First-principles data

We ran SevenNet-0 (machine-learned potential) on CdZn3Se3Te in P3m1 and found that its lowest zone-centre optic mode frequency (negative when imaginary) is 21.75 cm-1.
We ran HSE on VPd3 in Pm-3m (under biaxial strain of +2.4% in the (111) plane, other dimensions fixed) (remark: not the ground state) and found that its calculated energy band gap is 0.00 eV.
When PtFe2 in Fm-3m is calculated with MACE-MPA-0 (machine-learned potential), the ΔHf is 0.34 eV atom⁻¹.
When Zn6S2TeSe3 in P1 (+1.5% uniaxial strain along [001]) is calculated with optB86b-vdW, the calculated minimum direct band gap is 1.229 eV.
We ran GGA-PBEsol on Lu2C3N6 in C2/m and found that its total (electronic + ionic) dielectric constant is 11.3.
When Mn3Pd2PtNi6 in C2/m is calculated with HSE (remark: doubtful: the cell isn't fully relaxed), the magnetic moment per atom is 1.53 μ_B/atom.
We ran r²SCAN on Ti3Co2Ir3 in P-62m and found that its lowest zone-centre optic mode frequency (negative when imaginary) is 86.18 cm-1.
When K3InBr4 in I4/mmm is calculated with GGA-PBEsol, the B0 is 17 GPa.